Calculations on an O atom (bonded to 2 In, 1 Ga and 1 Zn; 2.61 Å from the defect) at an O vacancy holding two H (charge 0; as two H on metals; the missing O was bonded to 2 Ga and 1 Zn; nearest metals Ga at 1.9 Å, Zn at 2.1 Å, Ga at 2.5 Å, Ga at 3.1 Å and Zn at 3.4 Å) in a-InGaZnO4 with LAK on r2SCAN geometries (remark: such values missed their lab check; a learned potential made the glass) yield a ¹⁷O quadrupole coupling constant (C_Q) of 2.03 MHz. Calculations on an O atom (bonded to 4 In; 3.54 Å from the defect) at interstitial H (charge -1; as a hydroxyl; nearest metals In at 2.7 Å, In at 2.8 Å, In at 2.9 Å, In at 3.0 Å and In at 3.1 Å) in amorphous In2O3 with HSE06 on r2SCAN geometries (remark: such values missed their lab check; a learned potential made the glass; it may ionize in a larger cell; metals trap two of the electrons, and in HSE06 such forms are almost never as stable as charge +1) yield a ¹⁷O quadrupole coupling constant (C_Q) of 2.86 MHz. Calculations on an O atom (bonded to 1 In, 1 Ga and 1 Zn; 2.63 Å from the defect) at an O vacancy holding one H (charge +1; as H on metal; the missing O was bonded to 3 In; nearest metals In at 2.0 Å, In at 2.2 Å, In at 2.2 Å, Ga at 3.0 Å and Zn at 3.1 Å) in a-InGaZnO (In:Ga:Zn = 4:2:3) with r2SCAN meta-GGA (remark: such values missed their lab check; a learned potential made the glass; the sign means little, as η is near 1) yield a ¹⁷O quadrupole coupling constant (C_Q) of -5.38 MHz and a quadrupole asymmetry parameter η of 1. With r2SCAN meta-GGA, we obtain for an O atom (bonded to 4 In; 3.73 Å from the defect) at an O vacancy holding two H (charge +2; as one H on metal and a hydroxyl; the missing O was bonded to 3 In and 1 Zn; nearest metals In at 2.0 Å, In at 2.5 Å, In at 2.6 Å, Zn at 2.6 Å and In at 3.6 Å) in a-InGaZnO (In:Ga:Zn = 5:1:3) (remark: such values missed their lab check; a learned potential made the glass) a ¹⁷O quadrupole coupling constant (C_Q) of 2.41 MHz and a quadrupole asymmetry parameter η of 0.46. Calculations on an O atom (bonded to 2 Ga; to 2 Ga and 1 Zn without the defect; 2.67 Å from the defect) at interstitial H (charge -1; as H on metal; nearest metals Ga at 1.6 Å, Zn at 1.7 Å, Ga at 2.5 Å, Ga at 3.0 Å and In at 3.0 Å) in a-InGaZnO (In:Ga:Zn = 2:3:1) with LAK on r2SCAN geometries (remark: such values missed their lab check; a learned potential made the glass; usually not the lowest form at this charge; includes a lasting rearrangement of the glass) yield a ¹⁷O quadrupole coupling constant (C_Q) of 4.27 MHz. Calculations on an O atom (of a hydroxyl; neighbours Ga at 1.90 Å (which has 4 O), Zn at 2.04 Å (4 O); H at 0.981 Å; 0.98 Å from the defect) at interstitial H (charge +1; as a hydroxyl; nearest metals Ga at 2.4 Å, Zn at 2.6 Å, In at 2.6 Å, Ga at 3.1 Å and Ga at 3.5 Å) in a-InGaZnO (In:Ga:Zn = 1:1:4) with LAK on r2SCAN geometries (remark: such values missed their lab check; a learned potential made the glass) yield a ¹⁷O quadrupole coupling constant (C_Q) of -5.67 MHz and a quadrupole asymmetry parameter η of 0.73. Calculations on an O atom (bonded to 1 Ga and 3 Zn at 1.93 to 2.17 Å) in non-crystalline Ga-Zn oxide of metal composition Ga:Zn = 1:5 (melt-quench model no. 1, without defects) with r2SCAN with semicore states (remark: such values missed their lab check; a learned potential made the glass) yield a ¹⁷O quadrupole coupling constant (C_Q) of 3.05 MHz. Calculations on an O atom (bonded to 1 Ga and 2 Zn at 1.84 to 1.95 Å) in a-InGaZnO (In:Ga:Zn = 1:3:2) (melt-quench model no. 5, without defects) with HSE06 on r2SCAN geometries (remark: such values missed their lab check; a learned potential made the glass) yield a ¹⁷O quadrupole coupling constant (C_Q) of 3.94 MHz. With LAK on r2SCAN geometries, we obtain for an O atom (bonded to 2 In and 2 Zn; 3.23 Å from the defect) at an O vacancy holding two H (charge 0; as two H on metals; the missing O was bonded to 2 In and 2 Zn; nearest metals Zn at 2.0 Å, In at 2.1 Å, In at 2.2 Å, Zn at 2.5 Å and Zn at 3.4 Å) in a-InGaZnO (In:Ga:Zn = 2:1:1) (remark: such values missed their lab check; a learned potential made the glass) a ¹⁷O quadrupole coupling constant (C_Q) of -3.62 MHz.